According to r2SCAN on HSE06 geometries, Al-site Cr (Cr_Al) in corundum (aluminum oxide) (charge +1, spin 1, about C1 symmetry, nucleus: O with 1 Cr at 1.85 Å and 3 Al at 1.89 to 2.03 Å, 1.85 Å from the atom with the most spin) has a quadrupole coupling eQVzz/h of ¹⁷O of -2.73 MHz and a net spin on the atom (in its Voronoi cell) of 0.010 electrons.
At the r2SCAN on HSE06 geometries level, the F–Nb complex (F_i–Nb_Zr) in monoclinic zirconium dioxide (P21/c) (charge +1, spin 1/2, about C1 symmetry, nucleus: O with 1 F at 2.11 Å, 3 Zr at 2.20 to 2.25 Å and 1 O at 2.25 Å, with the most spin) (remark: a lower, rearranged state exists) shows a quadrupole coupling eQVzz/h of ¹⁷O of -10.8 MHz and a net spin on the atom (in its Voronoi cell) of 0.691 electrons.
According to HSE06, the N–Mg complex (N_O–Mg_Hf) in monoclinic hafnia (charge 0, spin 1/2, on the O site with 3 Hf at a mean 2.08 Å, about C1 symmetry, nucleus: O with 3 Hf at 2.14 to 2.18 Å and 1 Mg at 2.29 Å, 2.67 Å from the atom with the most spin) (remark: the sign means little, as η is near 1) has a quadrupole coupling eQVzz/h of ¹⁷O of -0.95 MHz and a field-gradient asymmetry η of 0.98.